Within r2SCAN, tetragonal FeMo₂O₆ in No. 136 is found to have a calculated bandgap energy of 0.00 eV.

rhombohedral Ca₃C₆ICl₅ in No. 160 was studied in r2SCAN+rVV10, where its modulus of elasticity in shear equals 23 GPa and its elastic modulus equals 58 GPa.

orthorhombic Y₂Co₃Ge₅ in No. 72 was studied in r2SCAN, where its density equals 7.40 g/cm^3, its E_compound − E_competing phases equals -6 meV/atom, its crystal binding energy relative to isolated atoms equals 4.71 eV per atom and its density of states at the Fermi energy equals 0.47 per eV per atom.

orthorhombic Ra₂BiO₄ in No. 65 was studied in r2SCAN, where its magnetization M equals 0.00 μB/atom.

Within HSE06, rhombohedral ZrNF in No. 166 is found to have a calculated bandgap energy of 3.19 eV.

Within r2SCAN, tetragonal MgMn₂GaN in No. 123 is found to have a largest atomic magnetic moment of 3.26 Bohr magnetons, a magnetization of 0.00 T, an abs((N_↑ − N_↓)/(N_↑ + N_↓)) at EF of 0.0 % and a ferromagnetic stabilization energy relative to the lowest competing magnetic order of -32 meV per magnetic atom.

Within r2SCANh, CsRbPa2Se6 in Fm-3m is found to have an average volume per atom of 33.1 Å³ per atom.

Within r2SCAN+rVV10, Au2BrCl in I41md is found to have a density of 8.19 g/cm^3, an E_compound − E_competing phases of 20 meV/atom and a crystal binding energy relative to isolated atoms of 2.80 eV per atom.

Within r2SCAN, triclinic Li₁₀CrSi₃O₁₄ in No. 1 is found to have a formation energy from the elements of -2.52 eV per atom.

Within r2SCAN, monoclinic W₄Mo₄C₃ in No. 10 is found to have a magnetization M of 0.00 μB/atom.

Cs2Tl3I7 in P4/mmm was studied in r2SCAN+rVV10, where its density equals 5.70 g/cm^3, its E_compound − E_competing phases equals 64 meV/atom and its crystal binding energy relative to isolated atoms equals 2.48 eV per atom.

Within PBE, tetragonal CaSm₂S₂F₄ in No. 139 is found to have a formation energy from the elements of -3.31 eV per atom.

AgPS3 in C2/m was studied in DD-r2SCANH with spin-orbit coupling, where its Eg^dir − Eg (DD-r2SCANH) equals 0.34 eV.

rhombohedral SrNi₄O₈ in No. 166 was studied in r2SCAN+U, where its formation energy from the elements equals -1.26 eV per atom.

Within HSE06+D3, orthorhombic SrI₂ in No. 62 is found to have a calculated bandgap energy of 4.60 eV.

Na2Ag4SeS2 in P3m1 was studied in r2SCAN, where its density equals 5.31 g/cm^3, its E_compound − E_competing phases equals 30 meV/atom and its crystal binding energy relative to isolated atoms equals 2.98 eV per atom.